tetragonal In₂GeSe in #122
functional: r2SCAN
bulk modulus B: 48 GPa

monoclinic Hf₂ZrO in #9
functional: r2SCAN
bulk modulus B: 152 GPa

tetragonal TmCoIn₅ in #123
functional: r2SCAN
bulk modulus B: 79 GPa

orthorhombic Tc₂FeAl₃ in #47
functional: r2SCAN
bulk modulus B: 163 GPa

tetragonal ordered Mg₀.₅Zn₀.₅S in #115
functional: r2SCAN
bulk modulus B: 68 GPa

triclinic Cu₃Mo₂O₉ in #2
functional: r2SCAN
bulk modulus B: 48 GPa

orthorhombic ordered CdSe₀.₇₅S₀.₂₅ in #31
functional: r2SCAN
bulk modulus B: 53 GPa

AgCuCdSiS4 in I-4
functional: r2SCAN
bulk modulus B: 73 GPa

rhombohedral CdAlBiTe in #160
functional: r²SCAN+rVV10
bulk modulus B: 44 GPa

hexagonal scandium monotelluride (ScTe) in #194
functional: r2SCAN
bulk modulus B: 69 GPa

orthorhombic YPdZn in #62, no spin
functional: r2SCAN
bulk modulus B: 97 GPa

monoclinic SrGa₂Ge₂O₈ in #14
functional: r²SCAN+rVV10
bulk modulus B: 71 GPa